DFT results

| Crystal | Case | Method | Remark | Result |
|---|---|---|---|---|
| reaction Co(tmeda)Cl2* → CoCl2* + tmeda* on Si-terminated CoSi2(111) precovered with 8.1 Cl per nm² | 1.49 nm² cell, tmeda: tetramethylethylenediamine | harmonic transition-state theory on optB88-vdW//rev-vdW-DF2 | the same calculation in rev-vdW-DF2 missed its lab check on clean surfaces' barriers; the surface itself rearranges; only an estimate, as no saddle converged; may be too fast, as any rise to the separated fragments isn't counted | log10 k_fwd (s⁻¹) at 200 °C -8.1; log10 k_fwd (s⁻¹) at 300 °C -4.0; log10 k_fwd (s⁻¹) at 400 °C -1.1; log10 of the reactive sticking probability at 300 °C, assuming no blocking by the layer -12.9 |
| bare C54-TiSi2(001) | Cl atom (in C2H6ClSi; bonded to Si, and to Ti of the surface) of reacted SiMe2Cl2 (split into C2H6ClSi (on Si and Ti) and Cl (on Ti)), coverage 0.64 per nm² | r2SCAN+rVV10 | the thin slab distorts; the surface is metastable, as it has a lower form; other products may be lower | interatomic distance between bonded Cl and Si atoms 2.19 Å; interatomic distance of the Cl-Ti bond (adsorbate to substrate) 2.57 Å; height above the topmost non-hydrogen atom of the adsorbate-free surface 2.6 Å |
| gas-phase protolysis Pt(CH3)(cod)(OH) + H2O → Pt(cod)(OH)2 + CH4 | cod: 1,5-cyclooctadiene | PW6B95-D3(BJ)//ωB97X-D3(BJ) | the same calculation in ωB97M-V missed its lab check on activation energies | ΔH‡ (298 K, singlet path, vs. separated reactants) 164.9 kJ/mol |
| otherwise pristine GaP(110) surface | reaction CH3* + H* → CH4(g) (recombinative desorption) at two top atoms that face each other across a trough (Ga-CH3 and P-H), computational cell spanning 1.25 nm^2 | r2SCAN+rVV10 | not checked against measurements | energy of reaction including desorption of the gaseous product -0.26 eV; reaction energy to the adsorbed products, before desorption -0.46 eV; volatile by-product desorption energy 0.20 eV |
| 6-atom Sb cluster on the bare InP(110) surface | lowest-energy structure found, unreacted with the surface | GGA-PBEsol | the same calculation in r2SCAN+rVV10 missed its lab check | E_b/n relative to isolated adatoms (positive = attractive) 0.88 eV; single-atom removal energy, referenced to an isolated adatom on the surface 1.41 eV; binding energy per atom relative to free atoms (positive = bound) 3.13 eV; splitting energy into 4-atom + 2-atom adsorbed clusters 1.14 eV; splitting energy into 3-atom + 3-atom adsorbed clusters 1.89 eV |
| V_C near the polar-face nitrided SiO2–4H-SiC interface | 3.8 Å into the 4H-SiC from interface 1, the Si face, (0001), of 4H-SiC against nitrided SiO2, at a site bonded to 4 Si | HSE06 hybrid DFT | one site in one model; shallow levels aren't counted | equilibrium charge state for E_F = E_VBM of 4H-SiC 2 e; stable charge state for E_F at the 4H-SiC conduction band minimum -2 e |
| amorphous SiO2 surface with 4.1 OH groups per nm² | band of the O-C stretch of CH3 bonded to O (mixed with the Si-O stretch of O bonded to Hf and Si; 2 modes per cell) at the reacting site after the step O-H* + O-Hf(OMe)3* → (O)2Hf(OMe)2* + MeOH (earlier: Hf(OMe)4 monomer binds at O-H and loses OMe as MeOH), slab model with a cell area of 1.5 nm² | rev-vdW-DF2 | such values missed their lab check in r2SCAN+rVV10; one small patch, and a learned potential made the glass; the product may have lower forms | intensity-weighted band center in the harmonic approximation 1074 cm-1 |
| perovskite-phase BaZrO3 with 2 sodium substituted for barium and 1 oxygen vacancy for every 8 formula units | energetically lowest arrangement found, zero-stress geometry, Pmm2, pseudocubic a ≤ b ≤ c (a shortest, c longest) | DFT-LDA | the same calculation in PBEsol on the r2SCAN+rVV10 structure missed its lab check; its symmetry isn't settled | high-frequency dielectric constant along a 4.69; relative permittivity at optical frequencies for E ∥ b 4.74; electronic (ion-clamped) permittivity along c 4.61 |